Computed values

Formula; Case; Method; Lattice constant a [Å]; Height between the outermost atoms [Å]
In5GaS6; sheet; PBEsol; 6.578; 5.061